Calculated properties

1. gas-phase dissociation SiCl2(OSiMe3) → SiCl2 + OSiMe3: PBE0-D3(BJ)//ωB97X-D3(BJ) (remark: not checked against measurements) D_0 3.90 eV
2. amorphous InGaZnO4, O atom (bonded to 1 In and 2 Ga; 3.67 Å from the defect) at an O vacancy (charge +2; the missing O was bonded to 1 In, 2 Ga and 1 Zn; nearest metals Ga at 2.3 Å, In at 2.4 Å, Ga at 2.5 Å, Ga at 2.8 Å and Zn at 2.9 Å): HSE06 on r2SCAN geometries (remark: such values missed their lab check; a learned potential made the glass) ¹⁷O C_Q 6.21 MHz
3. amorphous HfO2 with 6.7 OH per nm², reaction Hf(NMe2)4 → HfC8H24N4(H)* (in which the surface's O-H bond parts, with what it took from the surface in brackets; Hf(NMe2)4 = tetrakis(dimethylamido)hafnium) at a full inhibitor layer of pivalic acid (bound by tBuCOOH + OH* → C5H9O2* + H2O; 3.3 per nm²), less one molecule per cell,, 1.19 nm² cell: HSE06-D3(BJ)//r2SCAN+rVV10 (remark: not checked against measurements; a product has no bond to the surface, and might desorb; one patch of a glass that a learned potential made) reaction energy to the adsorbed products, relative to the separated reactants -0.68 eV
4. Ag_6/TiN(111)-Ti (clean surface, Ti-terminated), energetically preferred 3D or upright adsorption geometry: PBEsol (remark: the slab's magnetism may be an artefact) smallest Ag-Ag separation within the cluster 2.75 Å, shortest bond length to surface Ti 2.65 Å, Σq_Bader over the cluster atoms -2.75 e, total Hirshfeld spin moment of the cluster 0.0 μB, adhesion energy from a single-point free-cluster reference at the supported geometry (positive if bound) 10.94 eV
5. BH2N(C(CH3)(NCH3))(CH3) on Ru(10-15): optB88-vdW//rev-vdW-DF2 (remark: the same calculation in rev-vdW-DF2 missed its lab check) adsorption energy (negative values indicate binding) -3.42 eV, ΔE_form (ref. BH3(g), NH3(g), CH4(g), H2(g)) -0.34 eV
6. AlN(0001) with NH2 on three of every four top Al atoms and NH3 on the fourth, with adsorbed WCl5, molecular adsorption, coverage 1.00 nm⁻²: RPBE-D3//r2SCAN+rVV10 (remark: not checked against measurements; the slab has an unscreened polarization field; a bond of the surface opens) E_ads (negative for stable adsorption) -1.00 eV
7. isolated Sb⁰–La⁰ atom pair, zero of energy at infinitely separated atoms, lowest electronic state obtained: scalar-relativistic r2SCAN (remark: not checked against measurements) energy relative to the separated atoms at R = 0.8 Å 772.6 eV, energy relative to the separated atoms at R = 0.9 Å 492.2 eV, energy relative to the separated atoms at R = 1 Å 319.0 eV, energy relative to the separated atoms at R = 1.1 Å 212.5 eV
8. H:Si(001)-2×1, neutral N atom on Si's site, 2.36 nm² supercell: rev-vdW-DF2//r2SCAN+rVV10 (remark: r2SCAN+rVV10 missed its lab check; includes a rearrangement of the surface; the dopant has lost some of that site's bonds) segregation energy from the ninth atomic layer to the second atomic layer (negative if favourable) -0.78 eV
9. α-quartz silica, mercury replacing silicon (Hg(Si)), minimum-energy configuration at every charge state: HSEsol (remark: a doubtful state; depends on the cell's size; not checked against measurements) Ω_rel at q = 0 42.8 Å³, rate of change of formation energy with (001) in-plane biaxial tensile strain at charge 0 -204 meV/%, strain sensitivity of the defect formation energy under [100] uniaxial tensile stress, signed minimum over orientations (q = 0) -150 meV/%, strain derivative of the defect formation energy for uniaxial stress along [100] (tensile strain positive), charge state 0, maximum over defect orientations -17 meV/%
10. clean (110) facet of W, bis(cyclopentadienyl)dimethylhafnium adsorbed on a full inhibitor layer of (dimethylamino)trimethylsilane (bound by SiMe3(NMe2) → SiC5H14N* + ½ H2; 2.0 per nm²), less one molecule per cell,, 1.48 nm² supercell: transition-state theory on r2SCAN+rVV10 (remark: not checked against measurements; with estimated vibrations) Arrhenius activation energy of molecular desorption at 250 °C 2.05 eV, log10 of the prefactor of molecular desorption in s⁻¹ at 250 °C 20.3, lg(k_des/s⁻¹), molecular desorption, T = 150 °C -4.1, lg(k_des/s⁻¹), molecular desorption, T = 250 °C 0.6, lg(k_des/s⁻¹), molecular desorption, T = 350 °C 3.7
11. bare β-Si3N4(0001), Cl atom (bonded to Al) of intact adsorbed AlCl3, coverage 0.67 per nm²: r2SCAN ΔSCF on r2SCAN+rVV10 geometries (remark: its lab check passed, but had no case like this; the surface is metastable, as it has a lower form; at best metastable, as a reacted form is lower) BE(Cl 2p3/2) relative to E_vac of the surface prior to adsorption (single-line experimental calibration) 205.46 eV
12. Mo (bcc) sigma-5 (210)[001] symmetric tilt boundary containing Mg, Γ = 1/0.89 atoms/nm²: RPBE (remark: only its sign in r2SCAN was checked against measurements) change in ideal work of separation per segregant atom, Rice-Wang thermodynamic model, segregant at its most favourable site on either fracture surface (negative if embrittling) -1.51 eV
13. hydroxylated α-Al2O3(0001) (15.3 bridging OH per nm²) with adsorbed SiH2, molecular adsorption, coverage 0.73 nm⁻²: r2SCAN+rVV10 d_min(Si_ads-O_surf) 1.87 Å, largest change in Si-H bond length on adsorption 0.005 Å
14. gas-phase release of a singly charged bromine cation from TiClBr2⁺ to form TiClBr: ωB97M-V//ωB97X-D3(BJ) (remark: not checked against measurements; unsure, as CCSD(T) disagrees) E_diss at 0 K 6.28 eV
15. gas-phase reaction HN(CH3)2 + Si(CH3)(OSiH3)3 → CH4 + Si(OSiH3)3(N(CH3)2), second reactant: a molecular model of a methyl; surface modeled: a low-k organosilicate: ωB97M-V//ωB97X-D3(BJ) (remark: not checked against measurements) heat of reaction ΔH at 298 K -66.4 kJ/mol, ΔG_rxn (100 °C, 1 bar) -59.4 kJ/mol, ΔG_rxn (200 °C, 1 bar) -56.7 kJ/mol, ΔG_rxn (300 °C, 1 bar) -53.9 kJ/mol, ΔG_rxn (400 °C, 1 bar) -50.9 kJ/mol
16. reaction Ti(CH3)CpCl2* → TiCpCl2* + CH3* on Al-terminated γ-TiAl(110): r2SCAN+rVV10//rev-vdW-DF2 (remark: the same calculation in rev-vdW-DF2 missed its lab check; the barrier may be far too high, as the path may not begin at the reactant's lowest pose; DFT didn't follow the whole path; the slab's lower magnetic state isn't used) forward activation barrier from the adsorbed reactant 0.59 eV